First-principles data

We ran DFT (PBEsol) on LaYSbBi (Cm, no. 8) and found that its volume is 31.9 A^3/atom.
When MgIn2Se4 (magnesium indium selenide) (P-42m, no. 111) is calculated with HSE06 hybrid DFT (remark: without LO-TO splitting), the top zone-centre optical mode is 287 1/cm.